[HSE12] BaCuP2O7 in P-1, No. 2, K replacing Ba, 1 of 4 replaced (remark: doubtful): calculated maximum gap around the Fermi energy = 2.878 eV
[r2SCAN] ordered PtNiGe1.25Si0.75 in Cm, No. 8: a = 10.84 Å, cell parameter along the b axis = 7.118 Å, c-axis length = 5.991 Å
[rev-vdW-DF2] ordered TiTa2.5Nb0.5 in I4/mmm, No. 139, neutral Ta monovacancy (next to 8 Ta), 32-atom supercell, elemental reference states (remark: doubtful: it includes the strain energy of another functional's geometry): formation energy E_f = 2.66 eV
[r2SCAN] Sr2AuSb in P4/mmm, No. 123, neutral antisite Au on the Sr sublattice, 32-site supercell: average outward relaxation of the first-neighbor shell around the defect = -0.084 Å, largest displacement of a host atom = 0.448 Å
[r2SCAN+D4] SrAu2AgZn2(11-20) surface in P-3m1, No. 164, film thickness 4.5 Å (remark: doubtful): WF = 3.79 eV
[r2SCAN] AuAg4Sn, slab model of the (010) surface, ~9 Å thick, indexed on the ordered crystal's axes, outermost Sn replaced by Sb (remark: doubtful): density of states within about 0.2 eV of the Fermi energy = 0.374 states/eV per atom
[r2SCAN] Rb5NaO2Te in P4/mmm, neutral Rb vacancy (14-fold site), 36-atom cell: calculated maximum gap around the Fermi energy = 0.953 eV, calculated HOMO-LUMO gap = 0.000 eV
[r2SCAN-L] CuSbSnS4 in Imma, No. 74, Pb replacing Sn, 1 of 4 replaced: density of states within about 0.4 eV of the Fermi energy = 0.325 states/eV per atom
[HSE06] Gd2O3, slab model of the (11-20) surface, around 7 angstroms thick, outermost gadolinium swapped out for scandium: net magnetic moment μ = 1.40 Bohr magnetons per atom
[PBEsol] Mg2AgGaSe4 in I-42m, No. 121: K_0 = 53 GPa
[PBEsol] CrPO4F in C2/c, No. 15, neutral interstitial P, 28-site supercell: density of states within about 0.4 eV of the Fermi energy = 0.068 states/eV per atom, spin polarization near E_F = 99.97 %, net spin magnetic moment per cell = 13 μB, highest spin magnetic moment among all atomic sites = 3.180 μB
[r2SCAN] ordered Ba0.5Sr0.5HBr2 in Pm, No. 6: G_Hill = 9.81 GPa, Young's modulus (Voigt–Reuss–Hill average) = 25.46 GPa, BaHBr2–SrHBr2 mixing energy (Pm endmembers as reference) = -1.029 meV/atom, Voigt-Reuss-Hill Poisson ratio ν_VRH = 0.298, longitudinal sound speed in the polycrystalline material = 2.924 km/s, polycrystalline transverse sound velocity = 1.569 km/s